Computed values

compound; symmetry; system; method; remark; result
amorphous InGaZnO4; -; "Zn atom (bonded to 5 O; 3.94 Å from the defect) at an O vacancy (charge 0; the missing O was bonded to 2 In and 1 Zn; nearest metals In at 1.8 Å, In at 1.8 Å, Zn at 2.9 Å, Zn at 3.4 Å and Ga at 3.6 Å)"; r2SCAN meta-GGA; "not checked against measurements; a learned potential made the glass; with the core hole its sign may differ"; "initial-state Zn 1s core-level binding energy shift relative to the Zn average in the defect-free film -0.26 eV; initial-state ΔBE(Zn 1s) vs. the same atom without the defect 0.03 eV"
Ti,C-codoped wurtzite AlN with 4.17% of the cation sites occupied by Ti and 4.17% of the anion sites by C; -; fully relaxed Al46Ti2C2N46 supercell, one special quasi-random structure; HSE06 hybrid DFT; this method missed its lab check; calculated energy band gap (counting any defect levels) 4.88 eV
CFCl2⁺ + I + 2e⁻ channel in electron ionization of gaseous CFCl2I; -; -; CCSD(T)//ωB97X-D3(BJ); -; thermochemical threshold Eth(0 K) 10.06 eV
bare Al(111); -; F atom (bonded to 2 Al of the surface) of the adsorbed product of the step MoF6 → MoF5* + F*, coverage 0.91 per nm²; r²SCAN ΔSCF on r²SCAN+rVV10 geometries; "not checked against measurements; the product may have lower forms"; "F 1s CLS vs. Mo-bonded F in gas-phase MoF6 (WF of the adsorbate-free surface added) -2.96 eV; initial-state component of the F 1s binding energy shift with respect to F bound to Mo in gaseous MoF6, vacuum-referenced by adding the adsorbate-free surface's work function -0.78 eV; final-state term of ΔBE(F 1s) vs. F bonded to Mo in gas-phase MoF6, after adding the work function Φ of the adsorbate-free surface -2.18 eV"
one Li atom on a free-standing trigonal-prismatic (1H) MoTe2 monolayer missing one Te atom from its upper face; -; adsorbed from below; r²SCAN+rVV10; this method missed its lab check; out-of-plane position relative to the sheet centre plane -3.42 angstrom
the (114)[1-10] symmetric tilt grain boundary in C11b MoSi2; -; -; r2SCAN meta-GGA; not checked against measurements; work of separation of the interface 3.55 J/m²
Ir(111) with 3.9 Br per nm² on its terrace; -; etch step *IrBr + *Br → IrBr2(g) (the Ir is an adatom, and takes Br from the terrace), 1.02 nm² cell; r²SCAN+rVV10; -; TS Bader partial charge on the reacting Br atom -0.31 e
an O vacancy with added F near the interface of amorphous HfO2 on amorphous SiO2; -; 1.2 Å into the amorphous HfO2 from interface 1; HSE06 hybrid DFT; "one site in one model; includes a wider rearrangement of the stack; not checked against measurements"; binding energy versus interstitial F 4.7 Å into amorphous HfO2, positive if bound, n-type limit with EF at the a-HfO2 CBM -1.45 eV
clean Ru(0001) vs. methylated amorphous SiO2 as a proxy for SiOCH, with Si-CH3 and OH densities of 2.8 and 1.4 nm⁻²; -; "initial uptake of bis(2,4-dimethylpentadienyl)ruthenium after the inhibitor (dimethylamino)trimethylsilane (100 Pa; a layer with a one-molecule gap in each cell wherever it stays, which leaves SiOCH with none), P_prec = 10 Pa"; transition-state theory on rev-vdW-DF2//r²SCAN+rVV10 (no better than guessing on published processes); "this method missed its lab check on sticking probabilities; first steps on ideal surfaces, not a film's selectivity; one patch of a glass that a learned potential made; the slab may have a lower form; this approach missed its lab check on selectivity; uptake on Ru(0001) may be too high; uptake on SiOCH may be too low"; "lg of the substrate-to-substrate uptake rate ratio, Ru(0001) divided by SiOCH, T = 150 °C 11.5; lg of the substrate-to-substrate uptake rate ratio, Ru(0001) divided by SiOCH, T = 250 °C 10.2; lg of the substrate-to-substrate uptake rate ratio, Ru(0001) divided by SiOCH, T = 350 °C 9.3"
the gas-phase dissociative ionization e⁻ + Sn(OH)(OiPr) → Sn(OiPr)⁺ + OH + 2 e⁻; -; -; B2GP-PLYP-D3(BJ)//ωB97X-D3(BJ); not checked against measurements; thermochemical threshold Eth(0 K) 10.30 eV
Si4O5N2 on Si(001); -; "Si vacancy (charge -2; 0.6 Å into the Si from the interface; nearest its centre are Si at 0.7 Å, O at 1.0 Å and O at 1.9 Å) in a stack"; PBEsol on HSE06 geometries; "atoms' shifts narrowly missed their lab check; one small model of the interface; atoms move off their sites"; "initial-state contribution to the defect-induced Si 2p binding-energy shift of an atom 3.2 Å from the defect's center -0.48 eV; defect-induced O 1s XPS binding energy shift in the initial-state approximation for the one atom of the lower-valued of 2 types located 3.5 Å from the center of the defect -0.88 eV; initial-state O 1s BE shift due to the defect for the atom with the higher of 2 distinct values 3.5 Å from its center -0.47 eV; initial-state contribution to the defect-induced Si 2p binding-energy shift of an atom 3.5 Å from the defect's center -0.54 eV; initial-state contribution to the defect-induced N 1s binding-energy shift of an atom 3.7 Å from the defect's center -0.51 eV; initial-state contribution to the defect-induced Si 2p binding-energy shift of an atom 3.7 Å from the defect's center -0.96 eV"
Al in place of one Si atom in the top plane of the Ru/Si-terminated CsCl-type RuSi(110) surface; -; -; rev-vdW-DF2; -; "perpendicular height of aluminum measured from the outermost atoms of the clean surface 0.14 angstrom; Al displacement from the ideal lattice site 0.14 angstrom; shortest Al–Ru distance 2.62 angstrom; shortest Al–Si distance 2.86 angstrom; q_Bader(Al) 1.50 e; maximum atomic displacement d_max in the host 0.08 angstrom"
hydroxylated anatase TiO2(001), with 4.7 terminal OH per nm²; -; "surface Ti atom (bonded to 5 O, and to N of the adsorbate; 1.5 Å below the adsorbate-free surface's top heavy atom) beside intact adsorbed SiMe3(NMe2), coverage 0.78 per nm²"; r²SCAN on r²SCAN+rVV10 geometries; "the real surface's full reconstruction is left out; at best metastable, as a reacted form is lower"; "initial-state Bader charge of Ti (no core hole) 2.31 e; Bader charge of Ti with the core hole (hole charge included) 2.09 e"
gas-phase dissociation AlMe(NEtMe) → AlMe + NEtMe; -; -; PBE0-D3(BJ)//ωB97X-D3(BJ); not checked against measurements; bond strength (BDE, 0 K) 2.37 eV
Ni4B3; Pnma; -; optB88-vdW//rev-vdW-DF2; not checked against measurements; heat of formation at 298 K from harmonic phonons -0.245 eV per atom
free-standing Hf0.5Zr0.5O2 slab (parent phase: tetragonal P42/nmc, orientation: (101), cation layers: 4); -; clean slab, Hf and Zr on alternating planes, indexed to a 3.6 × 3.6 × 5.2 Å bulk cell; r²SCAN+rVV10; this method missed its lab check; "relaxation of the metal-layer spacing d_1,2 compared with the bulk crystal (first layer on the side with the higher vacuum energy level) -1.9 %; relaxation of the metal-layer spacing d_2,3 compared with the bulk crystal (first layer on the side with the higher vacuum energy level) -0.4 %; relaxation of the metal-layer spacing d_3,4 compared with the bulk crystal (first layer on the side with the higher vacuum energy level) -2.0 %"